PBE+U gives a (1 0 0) slab of monoclinic ordered Zr0.5Ti0.5O2 (C2/m, monoclinic) (15.2 Å thick film) an electron affinity of 3.4 eV. DFT-PBE predicts that a (11-20) slab of delafossite LaCuO2 (5.8 Å thick film) has an electron affinity of 1.6 eV. HSE06@PBE predicts that an ultrathin sheet of monoclinic MoSSe (Cm, monoclinic) (1 layer thick) has an electron affinity of 3.7 eV. DFT-r2SCAN predicts that As on the Te site (As_Te) in a sheet of MoTe2 (12.5% As doping) (remark: doubtful) has an electron affinity of 5.1 eV. DFT (LDA) gives the (110) surface of zinc-blende SiGe (F-43m) (21.8 Å film, hydrogen-capped) an electron affinity of 3.8 eV. HSEsol predicts that a sheet of ZrSn2S6 has an electron affinity of 5.6 eV. Measurements on SiO2 (phase not stated) find an electron affinity of 0.9 eV. DFT-HSE06 gives a (0001) slab of α-quartz SiO2 (7.3 Å thick film) an electron affinity of 4.5 eV. DFT-PBE predicts that a (0 1 0) slab of monoclinic ZrS2 (P21/c, monoclinic) (9.5 Å thick film) has an electron affinity of 3.3 eV. PBE0@PBE predicts that the (110) surface of Na2LiGaAs2 (Cmce) (4.6 Å film) has an electron affinity of 2.5 eV. PBE+D3(BJ) predicts that an ultrathin sheet of trigonal HfSSe (P3m1, trigonal) (2-layer) has an electron affinity of 5.1 eV. DFT-PBE predicts that a (11-20) slab of trigonal ordered In0.5Al0.5P0.5As0.5 (P3m1, trigonal) (4.1 Å thick film) has an electron affinity of 3.6 eV. DFT (LDA) predicts that a (11-20) slab of rhombohedral ordered AlP0.5Sb0.5 (R3m, rhombohedral) (8.3 Å thick film) has an electron affinity of 4.4 eV.